First-principles data

## an O vacancy near the interface of amorphous La2O3 on amorphous HfO2, 0.4 Å into the amorphous HfO2 from interface 2, at a site bonded to 3 Hf + 1 La
hybrid DFT (HSE06) results
remark: one site in one model; this method missed its lab check
one third of the trace of the 177Hf hyperfine tensor A, atom with the most spin, charge state -1: 20.2 MHz